Calculated properties

Within r2SCAN+U and HSE06, GaWMoO6 (space group Pc) is found to have an ion-clamped dielectric constant of 6.15, a phonon contribution to the static permittivity of 19.8, a refr. index of 2.48, a refractive index anisotropy (Δn) of 0.128, an optical reflectivity at photon energies below E_g of 0.181 and an electronic polarizability α_e of 14.9 Å³ per formula unit.

Within HSE, Hf(SO4)2 (space group Pnma, no. 62) is found to have an ion-clamped dielectric constant of 3.00, a refr. index of 1.73, a refractive index anisotropy (Δn) of 0.034, an optical reflectivity at photon energies below E_g of 0.072 and an electronic polarizability α_e of 12.2 Å³ per formula unit.

PbZr3O7 (space group P2_1/m, no. 11) was studied in r²SCAN (remark: has imaginary modes), where its ion-clamped dielectric constant equals 4.52, its refr. index equals 2.13, its refractive index anisotropy (Δn) equals 0.038, its optical reflectivity at photon energies below E_g equals 0.130, its electronic polarizability α_e equals 21.0 Å³ per formula unit and its maximum polar-mode LO frequency ω_LO equals 867 cm-1.

Within HSE, Cu2CoSiO5 (space group C2/m, no. 12) is found to have an ion-clamped dielectric constant of 3.60, a refr. index of 1.90, a refractive index anisotropy (Δn) of 0.081, an optical reflectivity at photon energies below E_g of 0.096 and an electronic polarizability α_e of 11.4 Å³ per formula unit.

When TiO2 (phase not stated) is measured, the refractive index is 2.71 (polymorph) and the size of the birefringence is 0.287 (single crystal). When TiO2 (rutile, P42/mnm) is measured, the electronic permittivity is 7 (single crystal, direction not clearly stated). columbite TiO2 was studied in HSE, where its ion-clamped dielectric constant equals 5.92, its refr. index equals 2.43, its refractive index anisotropy (Δn) equals 0.205, its optical reflectivity at photon energies below E_g equals 0.174 and its electronic polarizability α_e equals 4.55 Å³ per formula unit.

RuAl2 (space group Fddd) was studied in r²SCAN, where its ion-clamped dielectric constant equals 19.5, its phonon contribution to the static permittivity equals 23.8, its refr. index equals 4.42, its refractive index anisotropy (Δn) equals 0.424, its optical reflectivity at photon energies below E_g equals 0.398 and its electronic polarizability α_e equals 8.47 Å³ per formula unit.

Within r²SCAN, Ca2YBiO6 (space group R3) is found to have an ion-clamped dielectric constant of 4.14, a phonon contribution to the static permittivity of 9.43, a refr. index of 2.04, a refractive index anisotropy (Δn) of 0.029, an optical reflectivity at photon energies below E_g of 0.116 and an electronic polarizability α_e of 17.4 Å³ per formula unit.

YBiTe3 (space group R3m, no. 160) was studied in HSE, where its ion-clamped dielectric constant equals 12.6, its refr. index equals 3.55, its refractive index anisotropy (Δn) equals 0.507, its optical reflectivity at photon energies below E_g equals 0.314 and its electronic polarizability α_e equals 32.7 Å³ per formula unit.

In experiments on BaBr2 (Pnma), the refractive index is 1.793 (at 589 nm). Within HSE, hexagonal BaBr2 (space group P-62m) is found to have an ion-clamped dielectric constant of 3.47, a refr. index of 1.86, a refractive index anisotropy (Δn) of 0.024, an optical reflectivity at photon energies below E_g of 0.091 and an electronic polarizability α_e of 10.8 Å³ per formula unit.

Within r2SCAN+U and HSE06, maricite-type NaNiPO4 is found to have an ion-clamped dielectric constant of 2.96, a phonon contribution to the static permittivity of 9.75, a refr. index of 1.72, a refractive index anisotropy (Δn) of 0.005, an optical reflectivity at photon energies below E_g of 0.070 and an electronic polarizability α_e of 6.92 Å³ per formula unit.

MgGaAlO4 (space group P4_122, no. 91) was studied in r²SCAN, where its ion-clamped dielectric constant equals 3.24, its phonon contribution to the static permittivity equals 5.36, its refr. index equals 1.80, its refractive index anisotropy (Δn) equals 0.001, its optical reflectivity at photon energies below E_g equals 0.082 and its electronic polarizability α_e equals 6.88 Å³ per formula unit.

Within HSE, Sn5O(PO4)6 (space group R-3, no. 148) is found to have an ion-clamped dielectric constant of 2.51, a refr. index of 1.58, a refractive index anisotropy (Δn) of 0.027, an optical reflectivity at photon energies below E_g of 0.051 and an electronic polarizability α_e of 42.8 Å³ per formula unit.

AgCr3O8 (space group C2/m) was studied in HSE, where its ion-clamped dielectric constant equals 4.78, its refr. index equals 2.19, its refractive index anisotropy (Δn) equals 0.220, its optical reflectivity at photon energies below E_g equals 0.139 and its electronic polarizability α_e equals 21.3 Å³ per formula unit.

Within HSE, SnV2O7 (space group Pa-3, no. 205) is found to have an ion-clamped dielectric constant of 3.30, a refr. index of 1.82, a refractive index anisotropy (Δn) of 0.000, an optical reflectivity at photon energies below E_g of 0.084 and an electronic polarizability α_e of 17.5 Å³ per formula unit.

Within r2SCAN+U+rVV10 and HSE06, CrSO4·5H2O (space group P-1, no. 2) is found to have an ion-clamped dielectric constant of 2.34, a phonon contribution to the static permittivity of 3.46, a refr. index of 1.53, a refractive index anisotropy (Δn) of 0.026, an optical reflectivity at photon energies below E_g of 0.044 and an electronic polarizability α_e of 13.3 Å³ per formula unit.

Within r2SCAN+U and HSE06, KUSi2O7 (space group P4/mbm, no. 127) is found to have an ion-clamped dielectric constant of 2.85, a phonon contribution to the static permittivity of 6.34, a refr. index of 1.69, a refractive index anisotropy (Δn) of 0.089, an optical reflectivity at photon energies below E_g of 0.065 and an electronic polarizability α_e of 15.9 Å³ per formula unit.